Calculated properties

compound & space group & case & theory & remark & result \\
\hline
Sc₅RhZn₄ & P4/mmm, #123 & - & DFT-LDA & doubtful: it includes the strain energy of another functional's geometry & heat of formation -0.50 eV per atom \\
Ta5Al & C2/m & at 9 GPa & BEEF-vdW & - & electronic density of states near the Fermi level (within about 0.2 eV) 0.777 states/eV per atom \\
Pb₄SnSTe₄ & I4mm, #107 & - & TM & - & computed lowest direct bandgap 0.263 eV \\
Fe₃GeO₄ & I4̄2m, #121 & - & SevenNet-0 (machine-learned potential) & not the ground state; without LO-TO splitting & highest phonon wavenumber at q = 0 (without LO–TO splitting) 393 1/cm \\
W₃Au & Pm3̄n, #223 & - & r2SCAN+rVV10 & - & computed band gap E_g 0.00 eV \\
VFe₈ & I4/mmm, #139 & - & MACE-MPA-0 (machine-learned potential) & - & volume 12.0 A^3/atom \\
Ir₂Co₃Rh & Pmm2, #25 & - & r²SCAN & - & a 2.656 angstrom; cell parameter along the b axis 3.654 angstrom; lattice parameter c 7.881 angstrom; crystallographic density D_x 14.42 g/cm^3; mean distance to the closest neighbouring atom 2.553 angstrom \\
Mg₂RuCu & P4/mmm, #123 & ε_biax = +1% in the (110) plane & HSE & - & electronic density of states near the Fermi level (within about 0.2 eV) 0.314 states/eV per atom; mean Fermi velocity ⟨v_F⟩ 5.901 10⁵ m/s; strain energy 1.662 meV/atom; average in-plane stress (tensile positive) 1.768 GPa \\
SrAu₂ & P6/mmm, #191 & fixed BaAu₂ cell & PET-OMat-S (machine-learned potential) & - & incompressibility 35 GPa \\
cubic rubidium trifluorocadmate & Pm3̄m, #221 & - & GGA-PBEsol & doubtful & hole effective mass (harmonic mean over directions) 1.016 m_e \\
PdCu & Pnma, #62 & - & mBEEF & doubtful & electronic density of states near the Fermi level (within about 0.4 eV) 0.702 states/eV per atom \\
PtSe₅SF₂ & P1, #1 & fixed NiSe₅SF₂ cell & evGW@r2SCAN & - & computed lowest direct bandgap 2.656 eV \\
Ag₄Ge₂S₄TeSe & Cm, #8 & - & GGA-PBEsol & - & computed lowest direct bandgap 0.296 eV \\
NaF₅ & I4₁/amd, #141 & - & r2SCAN+D3(BJ) & - & average electron effective mass 0.47 m_e \\
ScO2 & C2/m & +2.4% biaxial strain in the (001) plane & r²SCAN & - & computed lowest direct bandgap 3.958 eV \\
Mo₂O₂ICl₇ & P1, #1 & ε_biax = -1.5% in the (100) plane & TPSSh & - & computed lowest direct bandgap 1.158 eV \\
MgMn₃Se₂Te₂ & P3m1, #156 & - & HSE & - & computed band gap E_g 1.64 eV \\
PtGe6Se3Te4 & R3m & - & rev-vdW-DF2 & - & volume 24.7 A^3/atom \\
Sr₃HfSnO₇ & I4mm, #107 & - & G0W0+BSE & - & BSE refractive index at 589 nm 2.030 \\
UNi₂Ge₂ & I4/mmm, #139 & - & rVV10 & - & magnetic moment 0.00 μB per atom \\
Ni₂MnFe & Pmmm, #47 & - & GGA-PBEsol & doubtful & heat of formation -0.05 eV per atom \\
P2S3 & P21/c & on the lattice of As2S3 & r2SCAN+D3(BJ) & - & mean distance to the closest neighbouring atom 2.144 angstrom; ⟨d_NN⟩ (P site, 3-fold coordination) 2.156 angstrom \\
Si₄Ge₃Sn & Cmm2, #35 & - & GGA-PBEsol & - & median optical transition energy E_med 3.095 eV \\
Ni₆IrPt & P4/mmm, #123 & - & SevenNet-l3i5 (machine-learned potential) & - & incompressibility 248 GPa \\
Sr₃Al₃Si₂SbO₁₄ & P321, #150 & ε_biax = +0.75% in the (0001) plane & HSE & - & volume 12.9 A^3/atom \\
Fr₂ZrH₆ & P3̄m1, #164 & - & TASK & - & hole effective mass (harmonic mean over directions) 1.294 m_e \\
Ga₂TeSe₂ & P1, #1 & (001) plane strained biaxially by +2.4%, remaining dimensions unchanged & HSE & - & computed band gap E_g 1.95 eV \\
Ta₂MnPt₉ & P4/mmm, #123 & - & HSE & - & heat of formation -0.82 eV per atom \\
Bi3Sb2Se2 & C2/m & on the lattice of Bi3Sb2Te2 & DFT-LDA & - & electronic density of states near the Fermi level (within about 0.2 eV) 0.382 states/eV per atom \\
TiMoPtSi₃ & Amm2, #38 & - & vdW-DF3-opt1 & - & computed band gap E_g 0.00 eV \\
Rb₂Na₂Au₂SbP & Pm, #6 & - & B1WC & - & computed lowest direct bandgap 1.504 eV; median optical transition energy E_med 3.581 eV \\
Pd6Co & C2/m & - & r²SCAN & - & magnetic moment 0.61 μB per atom \\